DFT results

We ran r2SCAN+rVV10 on an inhibitor layer of octylphosphonic acid (bound by OctPO3H2 → PC8H18O3* + ½ H2) on clean TiN(100) surface (1.78 nm² cell, 0.6 molecules per nm²) (remark: its electronic state is in doubt) and found that its vacuum level relative to the Fermi level, E_vac − E_F is 2.78 eV.